DFT results

crystal, system, theory, remark, result
Ru(0001) with a (2×2) O adlayer at quarter-monolayer coverage in hcp hollows, "band of the C-C stretch of CH bonded to two C and Ru (mixed with the bend of CH bonded to two C and Ru; the highest in wavenumber of 3 such; 3 modes per cell) at the reacting site after the step RuCp2 → C10H9Ru* + H* (RuCp2 dissociates at a C-H bond of a ring), simulation cell of 1.0 nm²", PBEsol, such values missed their lab check in r2SCAN+rVV10; the product may have lower forms, harmonic wavenumber (intensity-weighted mean) 1357 cm-1
"Si(100)-(2×1), with one H on each dimer atom", "gain peak (mostly the O-C stretch of CH3 bonded to O) in the infrared difference spectrum (after less before, reacting groups only, field normal to the surface, 20 cm-1 line width) of the step Si-H* + Hf(OMe)4 → Si-Hf(OMe)3* + MeOH, 1.2 nm² cell", r2SCAN+rVV10, the product may have lower forms, harmonic wavenumber 1223 cm-1
amorphous HfO2 with 6.7 OH per nm², "band of the antisymmetric Hf-O stretch of OH bonded to two Hf (the lower in wavenumber of 2 such; one mode per cell) at the reacting site before the step O-HfCl3* + H2O → O-HfCl2(OH)* + HCl (earlier: HfCl4 binds at O-H and loses Cl as HCl), 1.2 nm² cell", rev-vdW-DF2, "such values missed their lab check in r2SCAN+rVV10; one small patch, and a learned potential made the glass", harmonic wavenumber 500 cm-1
Q³ α-cristobalite SiO2(101) surface (4.9 SiOH nm⁻²), "band of the bend of OH bonded to Hf and Si (one mode per cell) at the reacting site before the step O-HfCl3* + tBuOH → O-HfCl2(OtBu)* + HCl (earlier: HfCl4 binds at O-H and loses Cl as HCl), simulation cell of 1.6 nm²", r2SCAN+rVV10, such values missed their lab check in r2SCAN+rVV10, harmonic wavenumber 1131 cm-1; harmonic wavenumber with D in place of H 870 cm-1
"hydroxylated α-Al2O3(0001), with 15.3 bridging OH per nm²", "band of the bend of OH bonded to two Al and Mo (one mode per cell) at the reacting site before the step O-H* + (O)2MoF4* → (O)3MoF3* + HF (earlier: MoF6 binds at O-H and loses F as HF, then the grafted group loses F as HF to another O-H), 1.4 nm² cell", r2SCAN+rVV10, "such values missed their lab check in r2SCAN+rVV10; less sure, as it couples to atoms that were held", harmonic wavenumber 678 cm-1
β-Si3N4(0001) with OH and NH coverages of 6.0 and 6.0 nm⁻², "band of the bend of OH bonded to Si (mixed with the antisymmetric Si-N stretch of NH bonded to two Si; Si-O stretch of OH bonded to Si; 9 modes per cell), simulation cell of 1.5 nm²", rev-vdW-DF2, such values missed their lab check in r2SCAN+rVV10, harmonic wavenumber (intensity-weighted mean) 992 cm-1
amorphous InGaZnO4 with 6.9 OH per nm², "gain peak (mostly the antisymmetric C-H stretch of CH3 bonded to Al) in the infrared difference spectrum (after less before, reacting groups only, field normal to the surface, 20 cm-1 line width) of the step O-H* + O-AlMe2* → (O)2AlMe* + CH4 (earlier: AlMe3 monomer binds at O-H and loses Me as CH4), 1.2 nm² cell", r2SCAN+rVV10, "such values missed their lab check in r2SCAN+rVV10; one small patch, and a learned potential made the glass; noisy force constants; the product may have lower forms", harmonic wavenumber 3094 cm-1